DFT results

cubic SrF2 [Fm-3m], (111) surface, 13.3 Å film
functional: GGA-PBEsol
mean distance to the nearest neighbour: 2.483 Å
distance between the film's outermost nuclei: 11.61 Å
shortest distance between two atoms: 2.477 Å

rhombohedral ordered InP₀.₂As₀.₈ [No. 160], (112̄0) facet, t_film = 6.5 Å
functional: GGA-PBE
mean distance to the nearest neighbour: 2.637 Å
distance between the film's outermost nuclei: 4.896 Å
shortest distance between two atoms: 2.544 Å

beta′-MgAg, (110) facet, t_film = 9.3 Å
functional: GGA-PBEsol
mean distance to the nearest neighbour: 2.818 Å
distance between the film's outermost nuclei: 7.170 Å
shortest distance between two atoms: 2.785 Å

alpha-SnSe [Pnma], sheet, 3 layers
functional: rev-vdW-DF2
mean distance to the nearest neighbour: 2.755 Å
height between the outermost atoms: 14.57 Å
mean spacing of the layers: 5.822 Å

NiFe [P4/nmm], (110) surface, 3.5 Å film
functional: GGA-PBE
mean distance to the nearest neighbour: 2.423 Å
distance between the film's outermost nuclei: 1.713 Å
shortest distance between two atoms: 2.397 Å

trigonal ordered Cd₀.₅Hg₀.₅Se [No. 156], (112̄0) facet, t_film = 4.3 Å
functional: GGA-PBEsol
mean distance to the nearest neighbour: 2.555 Å
distance between the film's outermost nuclei: 2.606 Å
shortest distance between two atoms: 2.551 Å

rhombohedral Bi [R-3m], (11-20) surface, 11.5 Å film
functional: GGA-PBE
mean distance to the nearest neighbour: 3.005 Å
distance between the film's outermost nuclei: 8.799 Å
shortest distance between two atoms: 2.915 Å

tetragonal Al₂NP [No. 115], (100) facet, t_film = 5.3 Å
functional: r2SCAN meta-GGA
mean distance to the nearest neighbour: 2.016 Å
distance between the film's outermost nuclei: 4.233 Å
shortest distance between two atoms: 1.885 Å

orthorhombic Cu₂GeSe₃ [No. 44], (010) facet, t_film = 5.9 Å
functional: GGA-PBE
mean distance to the nearest neighbour: 2.370 Å
distance between the film's outermost nuclei: 4.171 Å
shortest distance between two atoms: 2.365 Å

hexagonal SrPtAs [No. 194], (112̄0) facet, t_film = 4.3 Å
functional: GGA-PBE
mean distance to the nearest neighbour: 2.632 Å
distance between the film's outermost nuclei: 3.057 Å
shortest distance between two atoms: 2.408 Å

hexagonal CaMg₂ [No. 194], (101̄0) facet, t_film = 5.4 Å
functional: r2SCAN meta-GGA
mean distance to the nearest neighbour: 3.182 Å
distance between the film's outermost nuclei: 3.749 Å
shortest distance between two atoms: 3.010 Å

cubic BaHg [No. 221], (110) facet, t_film = 8.7 Å
functional: GGA-PBEsol
mean distance to the nearest neighbour: 3.459 Å
distance between the film's outermost nuclei: 5.844 Å
shortest distance between two atoms: 3.375 Å

orthorhombic HfMoSi [No. 62], (001) facet, t_film = 8.1 Å
functional: GGA-PBEsol
mean distance to the nearest neighbour: 2.561 Å
distance between the film's outermost nuclei: 6.450 Å
shortest distance between two atoms: 2.479 Å

monoclinic SiGeN₂O [No. 4], (100) facet, t_film = 9.7 Å
functional: GGA-PBE
mean distance to the nearest neighbour: 1.700 Å
distance between the film's outermost nuclei: 8.185 Å
shortest distance between two atoms: 1.623 Å

trigonal PtSeTe [No. 156], (112̄0) facet, t_film = 9.8 Å
functional: GGA-PBEsol
mean distance to the nearest neighbour: 2.496 Å
distance between the film's outermost nuclei: 7.510 Å
shortest distance between two atoms: 2.428 Å

trigonal Pd₂In₃ [No. 164], (101̄0) facet, t_film = 4.0 Å
functional: GGA-PBE
mean distance to the nearest neighbour: 2.715 Å
distance between the film's outermost nuclei: 2.923 Å
shortest distance between two atoms: 2.708 Å

trigonal ordered In₀.₅Ga₀.₅S [No. 164], two-dimensional (2D) nanosheet, 2 layers thick
functional: r2SCAN+D3(BJ)
mean distance to the nearest neighbour: 2.429 Å
height between the outermost atoms: 12.91 Å
mean spacing of the layers: 7.897 Å

HfZrO4 [Pmmn], (100) surface, 7.2 Å film
functional: GGA-PBE
mean distance to the nearest neighbour: 2.020 Å
distance between the film's outermost nuclei: 5.739 Å
shortest distance between two atoms: 1.998 Å

orthorhombic YSc₂N₃ [No. 63], (001) facet, t_film = 4.7 Å
functional: r2SCAN meta-GGA
mean distance to the nearest neighbour: 2.136 Å
distance between the film's outermost nuclei: 2.556 Å
shortest distance between two atoms: 2.081 Å

Ca2N [R-3m], (11-20) surface, 3.6 Å film
functional: GGA-PBEsol
mean distance to the nearest neighbour: 2.181 Å
distance between the film's outermost nuclei: 1.892 Å
shortest distance between two atoms: 2.181 Å

PtPdSi2 [Pmc21], (010) surface, 18.0 Å film
functional: GGA-PBEsol
mean distance to the nearest neighbour: 2.405 Å
distance between the film's outermost nuclei: 16.75 Å
shortest distance between two atoms: 2.362 Å

In2GaSb3 [I-4m2], (100) surface, 9.2 Å film
functional: GGA-PBE
mean distance to the nearest neighbour: 2.780 Å
distance between the film's outermost nuclei: 7.560 Å
shortest distance between two atoms: 2.681 Å

IrGa3 [P42/mnm], (100) surface, 16.2 Å film
functional: GGA-PBEsol
mean distance to the nearest neighbour: 2.439 Å
distance between the film's outermost nuclei: 15.23 Å
shortest distance between two atoms: 2.369 Å

monoclinic GeSn₂S₃Se₃ [No. 8], two-dimensional (2D) nanosheet, 1 ML
functional: r2SCAN+rVV10
mean distance to the nearest neighbour: 2.542 Å
height between the outermost atoms: 3.095 Å
lattice constant a: 3.664 Å
lattice constant b: 19.03 Å

orthorhombic CrTaO₄ [No. 65], (010) facet, t_film = 13.1 Å
functional: GGA-PBEsol
mean distance to the nearest neighbour: 1.940 Å
distance between the film's outermost nuclei: 12.42 Å
shortest distance between two atoms: 1.890 Å

half-Heusler NiMnSb, (110) facet, t_film = 8.3 Å
functional: GGA-PBE
mean distance to the nearest neighbour: 2.492 Å
distance between the film's outermost nuclei: 6.487 Å
shortest distance between two atoms: 2.397 Å

trigonal Mg₂ZnO₃ [No. 164], (101̄0) facet, t_film = 10.3 Å
functional: DFT-LDA
mean distance to the nearest neighbour: 1.970 Å
distance between the film's outermost nuclei: 9.324 Å
shortest distance between two atoms: 1.860 Å

rutile VO₂, (100) facet, t_film = 4.6 Å
functional: GGA-PBE
mean distance to the nearest neighbour: 1.800 Å
distance between the film's outermost nuclei: 4.185 Å
shortest distance between two atoms: 1.796 Å

rhombohedral IrPt [No. 166], (101̄0) facet, t_film = 4.7 Å
functional: DFT-LDA
mean distance to the nearest neighbour: 2.525 Å
distance between the film's outermost nuclei: 3.107 Å
shortest distance between two atoms: 2.459 Å

Pd, (111) facet, t_film = 11.2 Å
functional: GGA-PBEsol
mean distance to the nearest neighbour: 2.739 Å
distance between the film's outermost nuclei: 8.947 Å
shortest distance between two atoms: 2.735 Å

orthorhombic VCoSi [No. 62], (100) facet, t_film = 8.9 Å
functional: GGA-PBE
mean distance to the nearest neighbour: 2.332 Å
distance between the film's outermost nuclei: 8.707 Å
shortest distance between two atoms: 2.243 Å

rock-salt ScBi, (110) facet, t_film = 10.5 Å
functional: GGA-PBEsol
mean distance to the nearest neighbour: 2.928 Å
distance between the film's outermost nuclei: 8.923 Å
shortest distance between two atoms: 2.851 Å